Simulation summary

We ran DFT-r2SCAN on CsTe3I (C2/m) and found that its enthalpy of formation is -0.65 eV/atom.

We ran DFT-r2SCAN on BaCu3PSe5 (#2) and found that its enthalpy of formation is -0.57 eV/atom.

We ran DFT-r2SCAN on MoNa4Se5 (#79) and found that its enthalpy of formation is -0.90 eV/atom.

We ran DFT-r2SCAN on Si3W7 (#129) and found that its enthalpy of formation is -0.14 eV/atom.